Task: estimate the r2SCAN+rVV10 result for the reaction Si-O + HF → Si-F + H-O of one molecule with one Si-O bond in glassy SiO2 (attack on Si bonded to 4 O, cleaving one typical 1.63 Å bond to O that bridges 2 Si at 128°) (remark: this method missed its lab check on reaction energies; a learned potential made the glass).
Answer: reaction energy (from the free gas and the empty glass, negative if favourable) 0.19 eV

Q: What does optB88-vdW//rev-vdW-DF2 give for SiH2CH3* dissociation to SiHCH3* + H* at the (110) surface of molybdenum (remark: not checked against measurements)?
A: The reaction energy (each species adsorbed separately) is -0.37 eV.